DFT results

Task: estimate the r2SCAN+rVV10 with HSE06 band edges result for C2/m CuAl(10-1) on R-3m RbHoO2(10-14) (remark: this method failed a lab check: a barrier's change between two metals on one substrate; 4f levels left out).
Answer: Schottky barrier height for electrons 0.941 eV and Schottky barrier height for holes 4.12 eV

Q: What does r2SCAN+rVV10 with HSE06 band edges give for a film of Pd(001) on Ta2O5(110)?
A: The Schottky barrier height for electrons is 2.27 eV.

Task: estimate the r2SCAN+rVV10 result for a cubic Ge(100)/cubic SrTiO3(100) junction.
Answer: interfacial work of separation 1.40 J m-2, d_min (film–substrate) 1.97 Å and dipole-induced potential shift at the interface 3.38 eV

Q: What does r2SCAN+rVV10 with HSE06 band edges give for a hexagonal WSe2(0001)/trigonal Mg3Sb2(0001) stack?
A: The barrier height for holes going from the film to the substrate is -1.01 eV and the barrier height for electrons going from the substrate to the film is -0.110 eV.